SnSi5C6 [No. 156] | HSE06@PBE | calculated E_g 1.60 eV
K2TaCl6 [Fm-3m], at 0.5 GPa | GGA-PBE | density of states N(E) averaged over approximately E_F ± 0.2 eV 0.771 states/eV per atom
HfNbC2 [P4/mmm] | PBE+rVV10L | cell volume per atom 11.9 Å3/atom
ZnGeTi2O6 [No. 146], -3% isotropic strain within the (0001) plane | GGA-PBE | orientationally averaged effective hole mass (harmonic average) 3.372 mₑ | E_strain 16.08 meV atom⁻¹ | direction-averaged in-plane stress σ_ip (positive for tension) -7.429 GPa
Al2BiLaO6 [No. 132], under 12 GPa pressure | GGA-PBEsol | volumetric strain -5.269 %
TaBaO3 [No. 221] | GGA-PBEsol | density of states N(E) averaged over approximately E_F ± 0.2 eV 0.232 states/eV per atom
h-boron nitride, [1-100], [11-20] shear strain component = +3.6% | MS2 (remark: doubtful) | orientationally averaged effective hole mass (harmonic average) 1.049 mₑ
Sn2In3Ag3 [No. 25], under 2 GPa pressure | PET-OMAD-S (machine-learned potential) | cell volume per atom 21.6 Å3/atom
Sn4Cs2Cl5Br5 [No. 8] | GGA-PBE (remark: without LO-TO splitting) | highest optical phonon frequency at Γ 227 cm-1
Sc2Se2Te, freestanding sheet, +3.6% in-plane biaxial strain | LDA | calculated minimum direct energy gap 1.412 eV
ordered In1.5Al0.5O3 [No. 146] | r²SCAN (remark: doubtful: it includes the strain energy of another functional's geometry) | ΔH_f -2.18 eV atom⁻¹
Ge2Sb2Te5 [Cm], +3% biaxial strain in the (001) plane | GGA-PBEsol | maximum distance from Ge to its first-shell neighbors 3.222 Å | strain perpendicular to the (001) plane -1.247 %
Pb2ZrSnO6 [R3m], -2.25% uniaxial strain along [0001], other dimensions held | GGA-PBE (remark: doubtful) | E_strain 4.876 meV atom⁻¹
BiPt2SrP [No. 107] | MS2 (remark: doubtful: it includes the strain energy of another functional's geometry) | ΔH_f -0.53 eV atom⁻¹
BYNO [No. 225], -2% isotropic strain within the (111) plane | GGA-PBEsol | lowest zone-center optical phonon frequency (negative if imaginary) -112.7 cm-1 | mean high-frequency relative permittivity 4.891 | static refractive index n(0) averaged over directions 2.212 | Δn (n_e − n_o) 0.007
wurtzite ZnO [P63mc], +1.5% biaxial strain in the (0001) plane | HSE06@PBE | calculated minimum direct energy gap 2.435 eV; vs experiment: unstrained ZnO (P63mc): band gap 3.2 eV (300 K)
strontium hafnate [No. 127] | r²SCAN | unit-cell parameter a 5.739 Å | cell parameter along the c axis 4.137 Å | mass per unit volume 7.657 g/cm^3 | mean NN distance 2.181 Å | shortest Sr nearest-neighbour distance 2.637 Å | maximum distance from Sr to its first-shell neighbors 2.869 Å; vs experiment: SrHfO3 (orthorhombic perovskite, Pnma): density 7.6 g/cm³
In2AuNi3 [No. 164] | GGA-PBE | ΔH_f -0.11 eV atom⁻¹
BePb4SSe4 [I4mm], at 1.5 GPa | rev-vdW-DF2 | unit-cell parameter a 4.221 Å | cell parameter along the c axis 29.01 Å | mass per unit volume 7.618 g/cm^3 | mean NN distance 2.630 Å | shortest Se nearest-neighbour distance 2.239 Å | maximum distance from Se to its first-shell neighbors 2.991 Å
ordered InAs0.25Sb0.75 [No. 115] | SevenNet-l3i5 (machine-learned potential) (remark: without LO-TO splitting) | highest optical phonon frequency at Γ 190 cm-1
hafnium dioxide [No. 12] | GGA-PBE | ΔH_f -3.53 eV atom⁻¹; vs experiment: HfO2 (phase not stated): formation enthalpy -3.919 eV/atom (298 K)
Co4MoAl [No. 216] | PET-OMat-S (machine-learned potential) | polycrystalline longitudinal elastic wave velocity v_l 6.169 km s⁻¹ | aggregate shear-wave velocity V_S 3.174 km s⁻¹ | θ_D from elastic constants 464.9 K
SnZn2GeO6 [No. 146], +0.75% isotropic strain within the (0001) plane | GGA-PBEsol | average electron effective mass 0.20 mₑ
Ga5AlSb6 [Cm] | GGA-PBE | ΔH_f -0.17 eV atom⁻¹
Mg2GeCuO4 [No. 160] | GGA-PBE | calculated E_g 0.00 eV
AuCs2PBr6 [No. 123] | r²SCAN | mass per unit volume 5.064 g/cm^3 | mean NN distance 2.840 Å | unit-cell parameter a 5.281 Å | cell parameter along the c axis 11.44 Å | mean Br-site bond distance (CN = 2) 2.714 Å
AlTa [No. 123] | rSCAN | density of states N(E) averaged over approximately E_F ± 0.2 eV 0.395 states/eV per atom | average Fermi velocity 5.906 10⁵ m/s
2H-SnS2 [P-3m1], +2% uniaxial strain along [1-100] | PBEsol+D3 | lowest zone-center optical phonon frequency (negative if imaginary) 202.0 cm-1
AlCu7Ag8 [No. 156], +1.5% axial strain along [11-20] at fixed cross-section | GGA-PBE | mean NN distance 2.695 Å | shortest Al nearest-neighbour distance 2.556 Å | maximum distance from Al to its first-shell neighbors 2.861 Å
tantalum disilicide [No. 191] | SCAN (remark: doubtful: it includes the strain energy of another functional's geometry) | ΔH_f 0.11 eV atom⁻¹; vs experiment: TaSi2 (P6222): formation enthalpy -119.3 kJ/mol (298 K)
RbSO2F [P21/m] | GGA-PBEsol | shortest S nearest-neighbour distance 1.477 Å | maximum distance from S to its first-shell neighbors 1.477 Å
rutile titania | GGA-PBEsol | static dielectric constant κ 442.2; vs experiment: static permittivity 173 (rutile, single crystal, along the principal crystal axis)